Computed values

At the r2SCAN0 level, chalcopyrite magnesium silicon arsenide (I-42d) (-4.5% (100) biaxial strain) shows an energy at which optical absorption first reaches 10 per micrometre of 3.626 eV, an optical reflectance for 589 nm light of 24.29 %, a 589 nm refractive index of 2.944, an extinction coefficient at 589 nm of 0.000, a 193 nm refractive index of 2.569 and an extinction coefficient at 193 nm of 2.860.